Formula, System, Theory, Remark, Migration barrier into a neighboring Hf vacancy [eV]
K on Hf's site in amorphous Hf41Si11N48, mean over sites, PBEsol on r2SCAN geometries, not checked against measurements; a learned potential made the glass; only 2 sites gave a value; sites were chosen for an easy hop of the host's atom, 0.11